Calculated properties

MnPt5Zn4 (P4/mmm)
functional: DFT-LDA
total magnetic moment per atom: 0.42 μB per atom

Fe4PtNi (P6/mmm)
functional: OFR2
total magnetic moment per atom: 1.60 μB per atom

TaMnCo2 (P4/mmm), parallel spins
functional: MS-PBEl
total magnetic moment per atom: 0.46 μB per atom

FeAlPb (I4mm)
functional: SCAN
total magnetic moment per atom: 0.81 μB per atom

Ba2FeBiO6 (Fm-3m)
functional: PBEsol+SOC
remark: not the ground state
total magnetic moment per atom: 0.30 μB per atom

Ru5Cu2Ni (R-3m)
functional: BEEF-vdW
total magnetic moment per atom: 0.19 μB per atom

TbPd4Au (F-43m)
functional: DFT (PBEsol)
total magnetic moment per atom: 1.02 μB per atom

Ni7Co (R-3m), at the lattice parameters of Mn7Co
functional: DFT-LDA
remark: doubtful: a control may not isolate what it is meant to, or may not be quite as described
total magnetic moment per atom: 0.73 μB per atom

MnFeSe2 (P-4m2)
functional: HSE06+D3(BJ)
total magnetic moment per atom: 1.74 μB per atom

PtNi7 (P-6m2)
functional: r2SCAN meta-GGA
total magnetic moment per atom: 0.68 μB per atom

CuMoO4 (C2/c)
functional: rVV10
total magnetic moment per atom: 0.16 μB per atom

HoSBr (Pmmn), at the lattice parameters of HoSI
functional: HSE06+D3(BJ)
total magnetic moment per atom: 1.33 μB per atom